Calculated properties

| Crystal | Symmetry | System | Functional | Calculated Eg [eV] | lab value |
|---|---|---|---|---|---|
| ilmenite FeTiO3 | R-3 | lattice parameters and atomic positions from r2SCAN+U | G₀W₀@HSE06 | 2.5 | - |
| CsCdAuS2 (cesium cadmium gold sulfide) | Cmme | geometry: r2SCAN-rVV10 | CAM-B3LYP | 5.8 | CsCdAuS2 (phase not stated): band gap 3.0 eV |